Calculated properties

r2SCAN meta-GGA gives the (1 0 0) face of Fe2Pt3 (Fdd2) (remark: on (100), S next to Fe and Pt, H to Pt) an adsorption energy ΔE_ads of H2S dissociated into neighboring fragments, calculated with r2SCAN of -2.17 eV.
r2SCAN meta-GGA predicts that the (10-10) face of LaNi3In2 (P-62m) (remark: on (10−10), S next to La, H to In and La) has an adsorption energy ΔE_ads of H2S dissociated into neighboring fragments, calculated with r2SCAN of -1.40 eV.
r2SCAN meta-GGA predicts that the (11-21) face of SrPd2Ga3 (P6/mmm) (remark: on (11−21), S next to Ga and Sr, H to Ga and Pd) has an adsorption energy ΔE_ads of H2S dissociated into neighboring fragments, calculated with r2SCAN of -1.11 eV.
r2SCAN meta-GGA gives the (1 1 2) face of La2PdGa7 (P4mm) (remark: on the PdGa side of (112), S next to La and Pd, H to Ga, La and Pd) an adsorption energy ΔE_ads of H2S dissociated into neighboring fragments, calculated with r2SCAN of -1.57 eV.